Computed values

r²SCAN+rVV10 gives Rb2Hg2PdBr4Cl4 (#12) a bromine 4p occupation number per atom of 5.5, a VBM-referenced center of mass of the occupied Br 4p partial DOS of -2.15 eV, a chlorine 3p occupation number per atom of 5.5 and a VBM-referenced center of mass of the occupied Cl 3p partial DOS of -2.39 eV.